formula; space group; system; experiment; functional; remark; effective mass of electrons [m_0]
C10Br8N2; P21/c, #14; -; -; optPBE-vdW; doubtful; 2.77
C2H5F6N2Sb; P21/c, #14; -; -; r2SCAN+D4; -; 1.21
CuHS; Aem2, #39; -; -; LDA; -; 0.22
BaBi2ZrO6; R3, #146; -; -; r2SCAN; -; 0.89
Cd2Zn2Se3Te; C2, #5; +0.5% (001) biaxial strain; -; mBEEF; -; 0.11
SnS2O8; C2/m; at 1 GPa; -; r2SCAN+rVV10; -; 0.71
KTaO3; Cmmm, #65; -; KTaO3 (perovskite, Pm-3m): electron mass = 0.69 m_e; EV93; -; 0.51
CdTe; P-3m1; -; CdTe (cubic, F-43m): electron mass = 0.093 m_e; LDA; -; 0.11